DFT results

Within LDA, a substitutional Mn impurity at the Cr site (Mn_Cr) (3-fold site) in Cr23C6 in Fm-3m (1 in every 23 substituted) (remark: doubtful: it includes the strain energy of another functional's geometry) is found to have an energy of substitution of -0.1 eV. A substitutional O impurity at the C site (O_C) in Nb2C in P-3m1 (1 in every 9 substituted) was studied in SevenNet-0 (machine-learned potential), where its energy of substitution equals -1.3 eV. Sc2Se3 in R-3m was studied in r²SCAN+rVV10 (remark: doubtful: it includes the strain energy of another functional's geometry), where its formation enthalpy equals -1.9 eV per atom. An ultrathin sheet of ZrSeTe in P21/m (2-layer) was studied in r²SCAN-L, where its conduction band minimum below the vacuum level equals 5.0 eV. Within SevenNet-l3i5 (machine-learned potential), Fe4PdNi5 in Pmmm is found to have a G_H of 65.04 GPa, an aggregate Young's modulus Y (VRH) of 177.4 GPa, a Poisson's ratio (Voigt–Reuss–Hill average) of 0.363, a polycrystalline longitudinal sound velocity of 5.846 km/s, a transverse elastic wave velocity in the polycrystal of 2.708 km/s and a Debye temperature Θ_D from the average sound velocity of 400.4 K. Within HSE06, Cl substituting for Te (next to 2 Cd and 2 Zn) in Cd2Zn2SeTe3 in P-4m2 (1 in 12) is found to have an energy of substitution of 0.8 eV. The (11-20) surface of Ti2TaNbC3 in R3m (4.6 Å film) was studied in BLYP, where its calculated band-gap energy equals 0.0 eV. A (100) slab of orthorhombic LuGaO3 (film thickness 11.0 Å) was studied in TM, where its conduction band minimum below the vacuum level equals 3.7 eV. A substitutional Pb impurity at the Na site (Pb_Na) (site 1 of 2) in Na2TlSbI6 in R3 (1 in every 8 substituted) was studied in r²SCAN+rVV10, where its total spin moment per cell equals 1 μB and its maximum site-projected spin moment equals 0.152 μB. A (010) slab of CaAgGe2 (≈8-Å-thick layer with the outermost Ag substituted by Cd, indices in the ordered crystal's lattice basis) was studied in r2SCAN, where its electronic DOS in a window of about ±0.2 eV centered on the Fermi energy equals 0.282 states/eV per atom. TeSO4 in Ima2 was studied in BEEF-vdW (remark: doubtful: it includes the strain energy of another functional's geometry), where its formation enthalpy equals -1.0 eV per atom. Within rVV10, a neutral S-site vacancy (v_S) (site 1 of 8) in Ta2WVS8 in P3m1 (36-site supercell) is found to have an average displacement of first-nearest-neighbor atoms away from the defect site of 0.194 Å and a max. displacement of host atoms of 0.527 Å.